According to a mean-field microkinetic model on r2SCAN+rVV10//rev-vdW-DF2 (worse than guessing on published processes), thermal ALD of iridium films on Ir(211) from the β-diketonate precursor Ir(acac)(CO)2 with O2 as the second reactant (doses: 10 Pa for 2 s then 100 Pa for 10 s, with 5 s purges, acac: acetylacetonate) (remark: this model missed its lab check; every site acts as a step edge in the model; the precursor already loosens a ligand as it lands; the model has no sink for the precursor's carbon, so any that stays limits growth; self-limited growth) has a net Ir atom uptake per ALD cycle at 300 °C of 4.9 atoms/nm² and a net Ir atom uptake per ALD cycle at 400 °C of 7.3 atoms/nm².
According to a mean-field microkinetic model on optB88-vdW//rev-vdW-DF2 (worse than guessing on published processes), a thermal ALD recipe for IrSi (pulse order: IrH(PF3)4, SiHCl3, H2) on IrSi(011) with Si surface termination (b < a < c cell) (doses: 10 Pa for 2 s then 100 Pa for 10 s then 100 Pa for 10 s, with 5 s purges) (remark: this model missed its lab check; growth from the precursor alone may be false; some by-products' volatility is assumed; saturation is unsure, as dense layers rebuild the surface; no growth of IrSi, with solid IrP2 favoured; that may be false, as this functional puts deposition too far uphill; not yet steady) has a net Ir atom uptake per ALD cycle at 400 °C of 0.13 atoms/nm² and a net Si atom uptake per ALD cycle at 400 °C of 0.13 atoms/nm².